Compound	System	Method	Remark	Distance from Ag to its nearest atom [Å]
an extra Ag atom in amorphous Al3O3N	charge +1, mean over cells' lowest sites	r2SCAN meta-GGA	this method missed its lab check; a learned potential made the glass	2.21
additional silver atom in the amorphous GeSe2 matrix	charge state +1, ground-state site in each structural model, averaged over models	r2SCAN meta-GGA	this method missed its lab check; a learned potential made the glass; the guest binds to a flaw of the glass in some cells	2.57